DFT results

α-cristobalite SiO2(101) with 4.9 Si-CH3 per nm², etch step (*O)3Si(CH3) + HF(g) → (*O)2SiF(CH3) + *OH (HF breaking the Si-O back bond), 1.63 nm² cell
functional: r2SCAN+rVV10
remark: not checked against measurements
adsorption energy of the pre-reaction complex (negative if exothermic): -0.47 eV
reaction energy ΔEr (product relative to isolated reactants): 0.48 eV
relative energy of the product at the best site found (separated reactants as zero): -0.45 eV